Computed values

Co migration by the interstitial mechanism in ZnS (zinc-blende, charge +1, unpaired electrons: 2) was studied in RPA+ on r2SCAN's orbitals (remark: this method missed its lab check), where its activation energy for 3D migration equals 0.66 eV. Interstitial Ag (Ag_{i}) diffusion in lithium metatantalate [R3c] (rhombohedral, q=+2, unpaired electrons: 1) was studied in DFT-HSE06, where its migration barrier in the (0 0 1) plane equals 1.61 eV. Within DFT-HSE06, La-vacancy-assisted migration of La-site Ga in lanthanum sesquioxide [P-3m1] (hexagonal, q=-3) is found to have a migration barrier in the (0 0 1) plane of 1.49 eV and a highest saddle-point energy for solute jumps of 1.01 eV. Interstitial Mn (Mn_{i}) diffusion in TiMnRhSi [F-43m] (path: the easiest) was studied in r2SCAN on a learned potential's paths, where its diffusion barrier equals 0.63 eV. Interstitial K (K_{i}) diffusion in zirconium(IV) oxide (monoclinic, q=+1) was studied in RPA+ on r2SCAN's orbitals (remark: this method missed its lab check), where its ΔEm ([0 1 0] direction) equals 2.15 eV. F migration by the vacancy mechanism in ZnO (wurtzite, on O's site, paired with a vacancy of O, charge +3) was studied in RPA+ on HSE06's orbitals (remark: The guest and the vacancy have formal charges of one sign, so they may repel, and be kept together only by the definition; The lowest form's or the saddle's largest moves, in the smaller cell and then in HSE06, add up to over 0.8 Å, so HSE06's value is less sure; this method missed its lab check), where its migration barrier in the (0 0 1) plane equals 1.40 eV. Interstitial He (He_{i}) diffusion in carborundum (3C, q=0) was studied in CCSD(T) embedded in RPA+ (remark: this method missed its lab check), where its activation energy for 3D migration equals 1.59 eV. V_{Ca} migration in CaScO(BO3) [Pnma] (ion charge: 2, path: the easiest) was studied in r2SCAN on a learned potential's paths, where its diffusion barrier equals 1.57 eV. Within RPA+ on HSE06's orbitals, Br migration by the interstitial mechanism in In2O3 (bixbyite, charge -1) (remark: In r2SCAN a form with the displaced host atom further from the guest, or the host further rearranged, lies up to 0.3 eV below the lowest compact form; this method missed its lab check) is found to have an activation energy for 3D migration of 1.84 eV. Interstitial K (K_{i}) diffusion in indium monophosphide (q=+1) was studied in RPA+ on HSE06's orbitals, where its activation energy for 3D migration equals 1.31 eV. Within DFT-r2SCAN, interstitial As (As_{i}) diffusion in elemental silicon (q=+1) (remark: In r2SCAN a form with the displaced host atom further from the guest, or the host further rearranged, lies up to 0.1 eV below the lowest compact form) is found to have an activation energy for 3D migration of 0.11 eV. Within DFT-HSE06, Ga migration by the interstitial mechanism in C (diamond-cubic, charge +1) (remark: In earlier runs, with structures that HSE06 relaxed itself, its barrier was 3.43 eV, so r2SCAN's may not suit this or the later methods) is found to have a ΔEm ([0 1 1] direction) of 3.53 eV. Within RPA+ on HSE06's orbitals, interstitial Ge (Ge_{i}) diffusion in gallium monoarsenide (q=+2) is found to have an activation energy for 3D migration of 1.36 eV. Sr migration by the vacancy mechanism in Sr5P8 [C2/m] (charge: 2, path: the easiest) was studied in r2SCAN+rVV10 on a learned potential's paths, where its diffusion barrier equals 1.54 eV. Within DFT-r2SCAN, Ti-vacancy-assisted migration of Ti-site Y in titanium(IV) oxide (anatase, q=-5) (remark: The guest and the vacancy have formal charges of one sign, so they may repel, and be kept together only by the definition; this method missed its lab check) is found to have a ΔEm ([0 1 0] direction) of 2.14 eV. Within RPA+ on HSE06's orbitals, interstitial Zn (Zn_{i}) diffusion in boron nitride (zinc-blende, q=+2) (remark: this method missed its lab check) is found to have an activation energy for 3D migration of 1.54 eV.